Calculations on NaBaP (space group P-62m, no. 189) with HSE06 yield a computed band gap E_g of 1.55 eV.
Calculations on LiSrLaCl6 (space group P3, no. 143) with r2SCAN+rVV10 yield a computed band gap E_g of 4.42 eV.
With HSE06, we obtain for Cs6W2MoO12 (space group Fddd) a computed band gap E_g of 6.06 eV.
With HSE06, we obtain for RbTaO3 (space group R3m, no. 160) a computed band gap E_g of 4.01 eV.
Calculations on Hg(NH2)F (space group Pmma, no. 51) with HSE06+D3 yield a computed band gap E_g of 4.87 eV.
Calculations on Rb3AuSn4 (space group Imm2) with r2SCAN+rVV10 yield a computed band gap E_g of 0.53 eV.
With vdW-DF-cx, we obtain for joséite-B (Bi4Te2S) a computed band gap E_g of 0.00 eV.
Calculations on pyrochlore TlNbO3 with r2SCAN yield a computed band gap E_g of 0.61 eV.